Au2CuSn3 (P-3m1) by GGA-PBE → a-axis length 4.340 Å, c-axis lattice parameter 16.39 Å, ρ 10.11 g/cc, mean nearest-neighbor separation 2.755 Å
intermetallic HoNi₂Zn (#62) by GGA-PBE → a-axis length 6.969 Å, cell parameter along the b axis 6.459 Å, c-axis lattice parameter 5.658 Å
Mg10ZnPb (P-62m) by GGA-PBE → ΔH$_{f}$ 0.00 eV atom⁻¹
tetragonal double perovskite WCdSr₂O₆ (I4/m, No. 87) by r²SCAN → ΔH$_{f}$ -2.62 eV atom⁻¹
YSc$_{2}$In$_{2}$N$_{5}$ (R$\bar{3}$m) by r²SCAN → hole effective mass m$_{h}$* harmonically averaged over directions 0.441 mₑ
Zr$_{4}$NbN$_{5}$ (I4/mmm) by LDA → density of states N(E) averaged over approximately E$_{F}$ ± 0.2 eV 0.347 states/eV per atom
Ti$_{3}$Nb$_{2}$N$_{5}$ (R$\bar{3}$m), P = 6 GPa by PET-OMat-S (machine-learned potential) → V/N 10.0 Å³ per atom
Ti2Si3C5 (R3m) by GGA-PBE → B$_{0}$ 185 GPa
Fe$_{2}$SbTe (P$\bar{6}$m2), ε_[0001] = -1.6%, uniaxial by GGA-PBEsol → a-axis length 3.988 Å, c-axis lattice parameter 4.857 Å, ρ 8.961 g/cc, mean nearest-neighbor separation 2.514 Å, smallest first-neighbour distance of antimony 2.604 Å, largest Sb–ligand distance in the first coordination shell 2.604 Å
GeSi$_{3}$O$_{8}$ (Cmmm), (001) plane strained biaxially by -0.8% by GGA-PBEsol → largest Si–ligand distance in the first coordination shell 1.827 Å, ε$_{⊥}$ (normal to the (001) plane) 0.453 %
Al4Sb3P (P-43m) by GGA-PBE → V/N 27.6 Å³ per atom
SnSi$_{5}$C$_{6}$ (Cm), (001) plane strained biaxially by -2.4% by HSE06 → calculated direct band gap 3.515 eV
rock-salt ZrN (Fm-3m), +1.5% biaxial strain in the (001) plane, other dimensions held by AM05 (remark: without LO-TO splitting) → highest phonon wavenumber at q = 0 (without LO–TO splitting) 497 cm-1
Ta$_{2}$Nb$_{3}$P$_{5}$ (C2/m) by LDA → density of states N(E) averaged over approximately E$_{F}$ ± 0.2 eV 0.665 states/eV per atom
Ti$_{2}$MoFe (P2/m) by MACE-MPA-0 (machine-learned potential) → B$_{0}$ 183 GPa
Cu$_{2}$CoPtAl$_{4}$ (Cmmm) by GGA-PBEsol → V/N 12.9 Å³ per atom